NpAl3 (space group Pm-3m), neutral V(Al), supercell size: 32 atoms; vdW-DF2 (remark: doubtful); net spin magnetisation per cell: 0.004 μ_B; maximum local spin moment: 3.732 μ_B
BaLa2RuO6 (space group R-3), neutral V(La), supercell size: 40 atoms; DFT-r2SCAN; net spin magnetisation per cell: 11 μ_B; maximum local spin moment: 1.838 μ_B
barium disilicide (BaSi2) (space group P4_332), Zr(Ba), 1 out of 8; DFT (LDA); net spin magnetisation per cell: 0.002 μ_B; maximum local spin moment: 0.001 μ_B
fergusonite yttrium niobate, Ba(Nb), 1 out of 4; DFT-PBEsol (remark: doubtful); net spin magnetisation per cell: 3 μ_B